Compound, System, Method, Remark, "Average O 1s XPS binding-energy shift (initial-state approximation, referenced to the same atoms without the defect) [eV]"
low-density a-InGaZnO4 (ρ = 4.75 g/cm³), "17 non-hydroxyl O atoms (those within 4 Å of the defect) at an O vacancy holding two H (charge +2; as one H on metal and a hydroxyl; the missing O was bonded to 1 Ga and 2 Zn; nearest metals Ga at 1.8 Å, Zn at 2.5 Å, Zn at 2.8 Å, In at 3.1 Å and Ga at 3.7 Å)", DFT-r2SCAN, "not checked against measurements; a learned potential made the glass; without the cell's charged background, about 0.2 eV higher per unit of positive charge", 0.25